First-principles data

SevenNet-0 (machine-learned potential) gives Ti3MoCo2Si2Ge (Pm) a θ<sub>D</sub> from elastic constants of 348.5 K.
DFT-PBEsol predicts that Ti<sub>3</sub>Nb<sub>2</sub>W<sub>2</sub>N<sub>7</sub> (#156) has a K<sub>0</sub> of 327 GPa.
DFT (r2SCAN) predicts that a neutral Sc monovacancy (site 3 of 6) in YSc<sub>6</sub>GaN<sub>8</sub> (#25) (supercell size: 32 atoms) (remark: doubtful: the moment doesn't fit the electron count, so bands are partly filled on this k-mesh) has a net spin magnetic moment per cell of 2.672 Bohr magnetons and a maximum site-projected spin moment of 0.418 Bohr magnetons.
r2SCAN+rVV10 predicts that TaNbN2 (Imm2) has a conduction-band effective mass of 0.47 m_0.
optPBE-vdW predicts that IrRh<sub>2</sub>Zn (#139) has a lowest Γ-point phonon frequency excluding acoustic modes (imaginary reported as negative) of 139.5 cm^-1.
DFT (r2SCAN) predicts that calcium diantimonide (CaSb<sub>2</sub>) (#70) (remark: doubtful) has a density of states within about 0.4 eV of the Fermi energy of 0.279 states/eV per atom.
rMS-RPBEl gives Ba<sub>2</sub>AgZn<sub>3</sub>Sb<sub>4</sub> (#21) a density of states within about 0.4 eV of the Fermi energy of 0.245 states/eV per atom.
r2SCAN+D3(BJ) gives a (100)-oriented Ga<sub>3</sub>N<sub>2</sub>P surface (#44) (5.1 Å thin film) an electron affinity (EA) of 4.1 eV.